SnMgTm [I4/mmm], negative charge carriers (e⁻); r2SCAN with spin–orbit coupling (remark: The undoped crystal's own electrons and holes change the coefficient by 10 μV/K or more up to 10²¹ per cm³ at 300 K, up to 10²¹ at 600 K and up to 10²¹ at 900 K, and the second set's often at heavier doping and lower temperature too. Those values, of which some even have their sign reversed, hang on the overlap, and on giving electrons and holes the same relaxation time. r2SCAN can close a real gap. In the DFT code and without spin-orbit coupling, HSE06 gives these bands no gap); Seebeck coefficient at 900 K and a carrier concentration of 1e+18 cm⁻³: 3 uV/K; Seebeck coefficient at 900 K and a carrier concentration of 1e+19 cm⁻³: 3 uV/K; Seebeck coefficient at 900 K and a carrier concentration of 1e+20 cm⁻³: 3 uV/K; Seebeck coefficient at 900 K and a carrier concentration of 1e+21 cm⁻³: -2 uV/K
Sn$_{3}$TiCa$_{4}$Si$_{4}$O$_{20}$ [P$\bar{1}$]; r2SCAN; low-frequency dielectric constant: 15.1